Calculated properties

Compound	Space group	Functional	Result
orthorhombic Bi2CaTeO8	No. 65	r²SCAN	unscreened plasma energy of free electrons 2.01 eV; least unscreened plasma energy over polarisations 0.88 eV; lowest plasmon 1.61 eV; width of clear window above plasmon 0.32 eV; sunlight absorbed by an opaque piece 74 %; daylight through a 10 nm film 79 %
orthorhombic Cu3IrLa2	No. 69	r²SCAN	unscreened plasma energy of free electrons 3.51 eV; least unscreened plasma energy over polarisations 2.98 eV; lowest plasmon 11.49 eV; plasmonic quality −ε1/ε2 at 633 nm 0.02; sunlight absorbed by an opaque piece 43 %; daylight through a 10 nm film 25 %